## Nb(N(CH3)2)5 adsorbed on Si-terminated NbSi2(10-12)
optB88-vdW//rev-vdW-DF2 results
remark: the same calculation in rev-vdW-DF2 missed its lab check on binding energies
adsorption Gibbs free energy ΔG$_{ads}$(T, p) at T = 200 °C and p = 10 Pa, harmonic approximation: 0.27 eV
adsorption Gibbs free energy ΔG$_{ads}$(T, p) at T = 300 °C and p = 10 Pa, harmonic approximation: 0.56 eV
adsorption Gibbs free energy ΔG$_{ads}$(T, p) at T = 400 °C and p = 10 Pa, harmonic approximation: 0.85 eV